r2SCAN gives Nb2Ni4Zn3 in P-3m1 an EFG Vzz (Nb) of 1.96 ×10²¹ V/m², a Nb-site field-gradient asymmetry parameter of 0.00, a magnitude of the Nb quadrupole coupling constant of 15.2 MHz and a highest Nb NQR frequency of 2.53 MHz. r2SCAN predicts that Ni4AlSi in C2/m has an EFG Vzz (Al) of 0.63 ×10²¹ V/m², an Al-site field-gradient asymmetry parameter of 0.06, a magnitude of the Al quadrupole coupling constant of 2.25 MHz, a highest Al NQR frequency of 0.674 MHz, an EFG Vzz (Si) of -1.22 ×10²¹ V/m² and a Si-site field-gradient asymmetry parameter of 0.80.